When Sr4Sc4InGa3 [I4mm, no. 107] is calculated with DFT-PBEsol, the calculated band gap is 0.00 eV.